Calculated properties

compound, symmetry, system, functional, remark, result
Ca2NH, R-3m, "neutral vacancy on the calcium sublattice, supercell of 28 atoms", r2SCAN+D3(BJ)-ATM, -, M_tot per cell 2 Bohr magnetons; largest on-site spin moment 0.560 Bohr magnetons
Y3SeS2, P-3m1, -, OFR2, -, N(E) within ~0.4 eV of EF 0.489 states/eV per atom
Sc8Se6Te5S, Pm, -, r2SCAN+D3(BJ), -, ΔHf -1.71 eV atom⁻¹
ZnCd2SeTe2, Cm, "arsenic atom occupying a selenium lattice site, 1 of 6 replaced", HSE06, doubtful: it includes the strain energy of another functional's geometry, substitution energy E_sub 2.25 eV
(110)-oriented AuUCsSe3 surface, Cmcm, 12.0 Å thick film, LDA, -, vacuum work function 4.04 eV
Ti4Si2CdSb5, Amm2, pair in the middle configuration, HSE03+SOC, doubtful: it includes the strain energy of another functional's geometry, energy of the pair relative to the two isolated defects 0.236 eV
AlNb14B13, C2, -, HSE06, -, N(E) within ~0.4 eV of EF 0.205 states/eV per atom
YLa2MgO, P4/mmm, "neutral yttrium-on-lanthanum antisite, supercell of 30 atoms", r2SCAN+SOC, -, N(E) within ~0.4 eV of EF 0.800 states/eV per atom
(010)-oriented Cu2Au4Ba3 surface, C2/m, 6.9 Å thick film, PBEsol, -, vacuum work function 3.04 eV
Au5Sn, R32, "Pd substituting for Sn, 1 in 4", SOGGA11, doubtful: it includes the strain energy of another functional's geometry, substitution energy E_sub 0.35 eV
CdPb4S5, Immm, -, r2SCAN, -, ΔHf -0.69 eV atom⁻¹
Li2SnO3, Cmc21, -, optB88-vdW, -, computed minimum vertical band gap 2.401 eV
Ir7Sc4Ge6, Im-3m, "lanthanum atom occupying a scandium lattice site, 1 of 8 replaced", r2SCAN+SOC, -, substitution energy E_sub 0.93 eV
InAl2NAs2, P3m1, -, PBEsol, -, computed electronic band gap 0.00 eV
TiSe2, P63/mmc, "sheet, 3 layers", HSE06+D3(BJ), -, vacuum work function 5.32 eV
tetrataenite (NiFe), -, "(110)-oriented surface, 7.0 Å thick film", LDA, -, computed electronic band gap 0.00 eV
ScZrIrAg, F-43m, -, HSE06, -, N(E) within ~0.2 eV of EF 0.653 states/eV per atom; mean Fermi speed 3.686 10⁵ m/s
Ca5P3H, P6_3/mcm, "neutral vacancy on the calcium sublattice (14-fold site), 36-atom simulation cell, with respect to the elemental phases", r2SCAN+D3(BJ), -, defect formation energy 3.86 eV
AlGa2Mg3, -, "slab cut parallel to the (010) plane, film thickness ca. 7 Å, Miller indices {001} in the underlying tetragonal lattice, Ag substitution at the outermost Mg positions", PBEsol+D3(BJ), -, N(E) within ~0.2 eV of EF 0.466 states/eV per atom
Zr6NO, P-31c, "fluorine atom occupying an oxygen lattice site, 1 of 4 replaced", r2SCAN+D3(BJ)-ATM, -, substitution energy E_sub 1.77 eV
Pd2LaGeSb, Cmme, "lead atom occupying a germanium lattice site, 1 of 6 replaced", r2SCAN, -, N(E) within ~0.4 eV of EF 0.422 states/eV per atom
MnSrSi, -, "slab cut parallel to the (100) plane, approximately 10 Å thick, indexed in the unit cell of the ordered structure", HSE12, -, computed electronic band gap 0.00 eV
Y4RuCu3, P4/mmm, -, PET-OMat-S (machine-learned potential), -, arithmetic mean of the Voigt and Reuss shear moduli 35.17 GPa; Young's modulus (Voigt–Reuss–Hill average) 91.76 GPa; C11 130.5 GPa; C12 52.61 GPa; C13 55.69 GPa; C33 115.5 GPa
AlPtLa2, R3m, -, PBEsol, -, N(E) within ~0.2 eV of EF 0.815 states/eV per atom; mean Fermi speed 3.465 10⁵ m/s; arithmetic mean of the Voigt and Reuss shear moduli 33.72 GPa; Young's modulus (Voigt–Reuss–Hill average) 82.27 GPa; C11 126.0 GPa; C12 39.72 GPa
(11-20)-oriented LiNbO3-type SnMgO3 surface, -, 5.3 Å thick film, PBEsol, -, ionization potential 6.46 eV
Co4WTi5, P4/mmm, -, r2SCAN+rVV10, -, ΔHf -0.22 eV atom⁻¹
(11-20)-oriented CuGeAsS surface, R3m, 7.6 Å thick film, HSE12s, -, computed minimum vertical band gap 1.373 eV
HgCu2O4, I4_1/amd, -, LDA, -, computed largest gap near EF 0.422 eV; computed energy of the lowest unoccupied state relative to the highest occupied state 0.422 eV
α-TiCl3, -, "freestanding sheet, 2-layer slab", r2SCAN+D3(BJ), "doubtful: the cells may be in different spin or electronic states, so their differences needn't come from the stated change", cleavage energy 0.08 J/m2
(001)-oriented ZrGe surface, Pnma, 8.1 Å thick film, HSE06, doubtful: it includes the strain energy of another functional's geometry, surface formation energy 1.46 J/m2
CrPd4, I4/m, "(001) surface, 3.9 Å film", r2SCAN, not the ground state, surface formation energy 1.73 J/m2
CoRhMnGe, F-43m, "platinum atom occupying a rhodium lattice site, 1 of 8 replaced", PBEsol+DMFT, -, max. long-lived d moment (PM state) 3.642 Bohr magnetons; largest instantaneous d-shell moment m_inst 3.781 Bohr magnetons